Calculated properties

r2SCAN+rVV10 gives C on Bi's site in BiSbTe3 (P2/m) (an ordered alloy) a Bader charge of the C atom (defect charge +1) of -0.99 e, a Bader charge of the C atom (defect charge 0) of -1.01 e and a Bader charge of the C atom (defect charge -1) of -0.78 e.
r2SCAN gives the point defect C_Si in zircon-type ZrSiO4 a Bader charge of the C atom (defect charge +2) of 2.36 e and a Bader charge of the C atom (defect charge 0) of 2.07 e.